Task: estimate the PBEsol on rescaled r2SCAN geometries result for a free-standing (112) slab, 1.17 nm thick, of tetragonal HfAl₃ (I4/mmm, #139) (D0_22, 5 atomic layers thick, T = 300 K, transport along [11-1]) (remark: not checked against measurements).
Answer: ballistic conductance per width 6.49 G₀/nm, ballistic conductance per cross-sectional area 0.429 ×10¹⁵ S/m², ratio to the bulk's ballistic conductance per area 0.885 and ratio to the bulk's conductivity (at the same constant relaxation time) 0.554

Task: estimate the r2SCAN result for a free-standing (0001) slab, 1.11 nm thick, of hexagonal MoP (P-6m2, #187) (7 atomic planes, Mo termination on each side, ordered Cl adsorption on the top surface at 5.5 atoms nm⁻², [11-20] transport at 300 K) (remark: not checked against measurements; the adsorbed atoms are so close that they probably repel and overlap).
Answer: ballistic conductance per width (Fermi level shifted by -0.2 eV) 8.67 G₀/nm, ballistic conductance per width (Fermi level shifted by -0.1 eV) 8.34 G₀/nm, ballistic conductance per width (Fermi level shifted by +0.1 eV) 6.08 G₀/nm and ballistic conductance per width (Fermi level shifted by +0.2 eV) 6.38 G₀/nm